Calculations on the reaction [C5H13O2Si]* + Mo(CO)6 → [C5H13O2Si]Mo(CO)5* + CO at a full inhibitor layer of trimethoxy(propyl)silane (bound by Si(nPr)(OMe)3 + H* → SiC5H13O2* + CH4O; 2.8 per nm²) on amorphous SiO₂ surface with an OH density of 4.1 nm⁻² (1.45 nm² supercell, gas pressure 10 Pa) with transition-state theory on HSE06-D3(BJ)//r2SCAN+rVV10 (remark: not checked against measurements; one patch of a glass that a learned potential made; the slab has a lower form; with estimated vibrations) yield an activation energy for reaction out of the adsorbed state from the Arrhenius equation at 250 °C of 1.67 eV, a log k (base 10, k in s⁻¹) for the surface reaction from the adsorbed state at 250 °C of -4.0, a log10 of the backward rate constant (s⁻¹) at 250 °C of 9.4 and a log10 of the reactive sticking coefficient at 250 °C of -16.5.